Calculated properties

1. triclinic Al3AsIn3P5 (P1): PET-OMAD-S (machine-learned potential) compression modulus 71 GPa